Y₅C₃P in C2/m, No. 12 by r²SCAN => calculated density 4.91 g/cm³, E_hull (compound itself excluded from the hull) 31 meV/atom, atomisation energy per atom 5.93 eV/atom, total DOS at the Fermi energy 0.20 per eV per atom
Ru₂OBr₂Cl₄ in C2/m, No. 12 by r2SCAN+rVV10 => calculated density 4.36 g/cm³, E_hull (compound itself excluded from the hull) 24 meV/atom, atomisation energy per atom 3.44 eV/atom
LaTiVN₄ in P2₁/c, No. 14 by r²SCAN => calculated density 4.90 g/cm³, atomisation energy per atom 6.12 eV/atom
Sc₃TiMnP₅ in P3̄m1, No. 164 by r2SCAN+rVV10 => calculated density 3.77 g/cm³, atomisation energy per atom 5.24 eV/atom, total DOS at the Fermi energy 0.256 per eV per atom
rock salt chromium mononitride in Fm3̄m, No. 225 by r²SCAN => calculated density 6.17 g/cm³, E_hull (compound itself excluded from the hull) -315 meV/atom, atomisation energy per atom 5.00 eV/atom [expt.: density 6.14 g/cm³ (cubic, theoretical), cohesive energy 5.14 eV per atom (NaCl type)]
HfFeSi3 in Immm by r²SCAN => calculated density 7.45 g/cm³, E_hull (compound itself excluded from the hull) 59 meV/atom, atomisation energy per atom 5.46 eV/atom, total DOS at the Fermi energy 0.25 per eV per atom
Dy₃CuSiS₇ in P6₃, No. 173 by r2SCANh => calculated density 5.58 g/cm³, E_hull (compound itself excluded from the hull) -34 meV/atom [expt.: density 5.591 g/cm³ (hexagonal, calculated from X-ray cell)]
SrZnTe₂ in Pmn2₁, No. 31, without spin polarization by r²SCAN => calculated density 5.11 g/cm³, atomisation energy per atom 3.21 eV/atom
Hf₂Ti₂C₃ in C2/m, No. 12 by r²SCAN => calculated density 8.91 g/cm³, E_hull (compound itself excluded from the hull) 13 meV/atom, atomisation energy per atom 7.38 eV/atom, total DOS at the Fermi energy 0.34 per eV per atom
CaMgCoSnS4 in P21/m by r²SCAN => calculated density 3.35 g/cm³, E_hull (compound itself excluded from the hull) 118 meV/atom, atomisation energy per atom 4.12 eV/atom
Ni2VSb in P63/mmc by r²SCAN => calculated density 8.43 g/cm³, E_hull (compound itself excluded from the hull) 131 meV/atom, atomisation energy per atom 4.25 eV/atom, total DOS at the Fermi energy 0.54 per eV per atom
Bi₂RuO₇ in P2₁, No. 4 by r2SCAN+rVV10 => calculated density 7.20 g/cm³, E_hull (compound itself excluded from the hull) 60 meV/atom, atomisation energy per atom 4.23 eV/atom